Simulation summary

## triclinic C14H18Br2At2N2 (P-1), uniaxial [100] strain of -1.5%
PBEsol results
remark: doubtful: the cell isn't fully relaxed
mean atomic volume: 13.2 Å^3/atom

## cubic HfY3O (Pm-3m)
HSE06 results
DOS within ~0.2 eV of EF: 0.863 states/eV per atom

## rhombohedral Ni3Co3Ru (R3m), under biaxial strain of +1.5% in the (0001) plane
PBEsol results
DOS within ~0.2 eV of EF: 1.388 states/eV per atom
spin polarisation of the electronic states near the Fermi level: -53.48 %
max. atomic spin moment ms: 1.733 μB
E(ε) − E(0): 7.998 meV/atom
⟨σ∥⟩ (tension positive): 7.388 GPa

## monoclinic SnGe2SSe5 (Cm), under biaxial strain of +0.8% in the (001) plane
HSE06+D3 results
calculated band gap Eg: 0.96 eV

## tetragonal BiCuS2 (I-42d), at the lattice parameters of CuInS2
PBEsol results
DOS within ~0.2 eV of EF: 0.145 states/eV per atom

## rhodochrosite (manganese(II) carbonate), uniaxial [0001] strain of +2%
r2SCAN results
conduction-band effective mass: 1.42 m_0

## tetragonal C4H12Cl2CoN20 (P4nc), external pressure of 8 GPa
vdW-DF results
net magnetization: 0.03 μ_B/atom

## wurtzite indium(III) nitride, applied [1-100]–[11-20] shear of +3.38%
r2SCAN+D4 results
E(ε) − E(0): 3.112 meV/atom
shear stress component: 1.903 GPa

## rhombohedral YNa2KCl6 (R3)
MACE-MPA-0 (machine-learned potential) results
bulk elastic modulus: 16 GPa

## tetragonal VRb2FrTe4 (I-42m), at the lattice parameters of FrRb2TaTe4
LAK results
calculated minimum direct energy gap: 1.039 eV

## rhombohedral MgCo2RhSc4 (R-3m), at the lattice parameters of Sc4RhCo2Zn
r2SCAN+rVV10 results
DOS within ~0.2 eV of EF: 0.359 states/eV per atom

## orthorhombic NiTi3MoSi7 (Pmm2)
PET-OMat-S (machine-learned potential) results
mean atomic volume: 15.3 Å^3/atom